First-principles data

- monoclinic Na₃USn₂Te₆ in C2/m: r²SCAN+rVV10 electron density of states mass 5.0 m_e, effective density of conduction states at 300 K 2.8e+20 per cm³, distance to the next conduction band of its spin 0.01 eV, hole mass 0.83 m_e, hole density of states mass 1.7 m_e, effective density of valence states at 300 K 5.6e+19 per cm³
- monoclinic BaSbF₇ in P2₁/c: r2SCAN electron density of states mass 0.89 m_e, effective density of conduction states at 300 K 2.1e+19 per cm³, distance to the next conduction band 0.53 eV, hole density of states mass 28 m_e, effective density of valence states at 300 K 3.7e+21 per cm³, distance to the next valence band 0.00 eV
- Rb3ZrS3 in C2/m: r²SCAN+rVV10 electron density of states mass 0.75 m_e, effective density of conduction states at 300 K 1.6e+19 per cm³, distance to the next conduction band 0.42 eV, hole mass 1.9 m_e, hole density of states mass 3.9 m_e, effective density of valence states at 300 K 1.9e+20 per cm³
- monoclinic CsLaTiO₄ in P2₁/m: r2SCAN electron density of states mass 0.94 m_e, effective density of conduction states at 300 K 2.3e+19 per cm³, distance to the next conduction band 0.15 eV, hole mass 15 m_e, hole density of states mass 19 m_e, effective density of valence states at 300 K 2.1e+21 per cm³
- tetragonal Mg₂TeSe in P4/mmm: r2SCAN electron density of states mass 0.26 m_e, effective density of conduction states at 300 K 3.4e+18 per cm³, distance to the next conduction band 0.63 eV, hole mass 0.69 m_e, hole density of states mass 2.9 m_e, effective density of valence states at 300 K 1.2e+20 per cm³
- Rb3GeF7 in P4/mbm: r2SCAN electron density of states mass 0.60 m_e, effective density of conduction states at 300 K 1.2e+19 per cm³, distance to the next conduction band 1.26 eV, hole mass 5.3 m_e, hole density of states mass 21 m_e, effective density of valence states at 300 K 2.5e+21 per cm³
- triclinic C₁₈H₂₈N₂O₂ in P1̄: r²SCAN+rVV10 electron density of states mass 3.7 m_e, effective density of conduction states at 300 K 1.8e+20 per cm³, distance to the next conduction band 0.74 eV, hole mass 9.7 m_e, hole density of states mass 13 m_e, effective density of valence states at 300 K 1.2e+21 per cm³
- monoclinic SrGeTe₃ in P2₁/c: r²SCAN+rVV10 electron density of states mass 0.51 m_e, effective density of conduction states at 300 K 9.2e+18 per cm³, distance to the next conduction band 0.27 eV, hole mass 0.69 m_e, hole density of states mass 1.6 m_e, effective density of valence states at 300 K 4.9e+19 per cm³
- monoclinic CdRhF₅ in C2/c: r2SCAN electron density of states mass 3.8 m_e, effective density of conduction states at 300 K 1.8e+20 per cm³, distance to the next conduction band 0.44 eV, hole mass 5.3 m_e, hole density of states mass 13 m_e, effective density of valence states at 300 K 1.1e+21 per cm³
- (N2H6)Cl2 in Pa-3: r²SCAN+rVV10 electron density of states mass 0.72 m_e, effective density of conduction states at 300 K 1.5e+19 per cm³, distance to the next conduction band 1.08 eV, hole mass 3.0 m_e, hole density of states mass 9.7 m_e, effective density of valence states at 300 K 7.6e+20 per cm³
- rhombohedral MgZrO₃ in R3c: r2SCAN electron density of states mass 9.4 m_e, effective density of conduction states at 300 K 7.3e+20 per cm³, distance to the next conduction band 0.00 eV, hole mass 5.3 m_e, hole density of states mass 21 m_e, effective density of valence states at 300 K 2.4e+21 per cm³
- monoclinic NaNpO(PO₄) in C2/c: r2SCAN electron density of states mass 4.8 m_e, effective density of conduction states at 300 K 2.7e+20 per cm³, distance to the next conduction band of its spin 0.06 eV, distance to the conduction bottom of the other spin 0.47 eV, hole mass 4.6 m_e, hole density of states mass 4.8 m_e